Q: What does DFT (PBEsol) give for NpB12 in Fm-3m (remark: doubtful)?
A: The mean density of states in a window of roughly ±0.4 eV centred on E$_{F}$ is 0.393 states/eV per atom and the maximum local spin moment is 2.675 μ_B.

Task: estimate the DFT-LDA result for CsRbO$_{2}$ in C2/c (using the CsKO$_{2}$ cell parameters).
Answer: m$_{e}$* 0.83 m₀

Task: estimate the PET-OMat-S (machine-learned potential) result for Cd$_{2}$Be$_{3}$Te$_{5}$ in I$\bar{4}$m2.
Answer: V/N 27.6 A^3/atom

Q: What does rev-vdW-DF2 give for Ac$_4$GeI$_4$Si in P2/m, #10 (+2.4% (001) biaxial strain, out-of-plane dimension fixed) (remark: doubtful)?
A: The harmonic mean of the directional hole effective masses is 0.513 m₀.